{"compound": "cubic InScCs2F6", "space_group": "No. 225", "method": "derived from DFT (r2SCAN)", "band gap of the r2SCAN run from which G0W0 starts [eV]": 4.36}